Simulation summary

| crystal | system | functional | remark | (0/2-) thermodynamic transition level below the conduction band edge [eV] | (-/2-) thermodynamic transition level below the conduction band edge [eV] |
|---|---|---|---|---|---|
| O2 interstitial in amorphous InGaZnO4 with a low mass density of 4.75 g cm⁻³ | void-adjacent site whose q = 0 configuration is triplet O2 with neither O metal-bound | HISS | a learned potential made the glass; not checked against measurements, and a related check on crystals missed; one site in one model; includes a lasting rearrangement of the glass | 0.61 | 0.17 |